Calculated properties

* Hf-site Si in the TiN(111)/o-phase Hf₀.₅Zr₀.₅O₂/TiN(111) capacitor enriched in O by 5.6 atoms/nm², 2.0 Å from the electrode's outermost atomic layer at interface 1, bonded to 7 O, 6.3×10¹³ cm⁻²: PBEsol (remark: one site in one model; the defect moves or rebonds away from this site; not checked against measurements) energy of formation with respect to silicon and hexagonal close-packed hafnium, evaluated at the electrode Fermi level 2.83 eV
* free-standing wurtzite (P6_3mc) GaN(112̄0) slab with 10 cation layers, 29 Å² surface cell, 1 NH₃ added to each of the top and bottom faces: LDA on r2SCAN+rVV10 geometries (remark: not checked against measurements) surface energy γ (mean of both faces, relative to the crystal and free NH3 at 0 K) 0.87 J/m2, total energy minus the energies of bulk wurtzite (B4, P63mc) and isolated NH₃ at 0 K 155.3 meV per cation, E_ads per NH₃ on the clean slab (negative if exothermic) -2.093 eV
* hydroxylated α-cristobalite SiO₂(101) (single silanols, 4.9 OH/nm²), reaction O-H* + SiH3(NMe2) → O-SiH3* + HNMe2 (first ligand exchange), periodic cell with a 1.63 nm² cross section: r2SCAN+rVV10 (remark: this method missed its lab check on barriers) forward barrier from the adsorbed state 0.31 eV, E(TS) − E(separated reactants) -0.42 eV, reverse barrier height measured from the adsorbed product state 0.94 eV, effective barrier with desorption included (largest climb from any state to a later one along the reaction path) 0.78 eV
* C interstitial at the asymmetric Σ23 (5 1̄4 3)/(5̄ 1̄3 6) grain boundary in bcc Mo (40.5° misorientation), stability rank 1 (of 82 sites, from the most stable down) by ML interatomic potential, 0.66 solute atoms per nm² of area: r2SCAN + Landauer transport (remark: this method missed its lab check on pure metals' clean boundaries) excess specific resistance relative to the clean boundary 0.023 fΩ m², specific resistance 0.951 fΩ m², electron reflection coefficient R (mean), (5 1̄4 3) side incidence 54.0 %, electron reflection coefficient R (mean), (5̄ 1̄3 6) side incidence 53.3 %, specific Landauer conductance (per unit area) 0.5645 ×10¹⁵ S/m²
* AlClI₂* -> AlI₂* + Cl* on γ-TiAl(110) with Al termination: optB88-vdW//rev-vdW-DF2 (remark: the same calculation in rev-vdW-DF2 missed its lab check) forward activation barrier from the adsorbed reactant 0.15 eV, E_TS relative to the gas-phase reactant -2.06 eV
* gas-phase abstraction Ru(cymene)(tmm) + H → Ru(cyclo[C(CH(CH3)2)CHCHC(CH2)CHCH])(tmm) + H2, cymene: p-cymene, tmm: trimethylenemethane: ωB97X-D3(BJ) Δ_rS(298 K, 1 bar) 12.0 J/(mol K), zero-point energy correction to the reaction enthalpy -8.7 kJ/mol
* rutile TiO2 with 4 Ga for Ti and 4 Ta for Ti in 8 formula units, lowest arrangement found, stress-free, space group P-421m: PBEsol (remark: not checked against measurements) frequency of the lowest optical mode at Γ in the 24-atom cell without LO-TO splitting 51 cm⁻¹, highest zone-centre optical phonon frequency in the 24-atom cell without LO-TO splitting 855 cm⁻¹
* gas-phase ligand exchange Ti(N(CH3)2)4 + SiH2Cl2 → Ti(N(CH3)2)3Cl + SiH2ClN(CH3)2: ωB97X-D3(BJ) Ti–Cl internuclear separation for the new bond in the first-listed product 2.28 Å, MBO of the newly formed Ti–Cl bond in product 1 0.99, net atomic charge of Ti in the first product by Hirshfeld partitioning 0.45 e, distance between the newly bonded Si and N atoms in the second product 1.70 Å, BO_Mayer(Si–N) of the new bond in product 2 1.21, q(Si) (Hirshfeld, second product) 0.36 e